Calculated properties

carbon (C) (Fd-3m, no. 227), interstitial K
functional: DFT (r2SCAN)
K–C nearest-neighbour bond length for charge +1: 1.81 Å
K–C nearest-neighbour bond length for charge 0: 1.81 Å